Computed values

Within HSE06 at r²SCAN's lattice, the Cu–S complex (Cu_Zn–S_O) in zinc monoxide (charge +2, C1 symmetry) is found to have a bond length S-O (at the defect) of 1.648 Å.